## Ba2 Pb1 S1 Se3 Sn1 (#6), -1% uniaxial strain along [001]
PET-OMat-S (machine-learned potential) results
lowest optical-branch frequency at the BZ center (negative for an imaginary mode): 22.28 cm^-1

## Ca1 Ge1 O1 (#129)
r2SCAN meta-GGA results
average DOS within approximately ±0.2 eV of the Fermi level: 0.203 states/eV per atom
orientationally averaged unscreened plasma frequency: 6.537 eV
Drude ħω_p (ab-plane component): 7.989 eV
free-carrier plasma energy in the c direction: 0.731 eV
orientationally averaged ρλ figure of merit: 13.78 10⁻¹⁶ Ω m²
bulk resistivity × MFP, basal plane: 9.239 10⁻¹⁶ Ω m²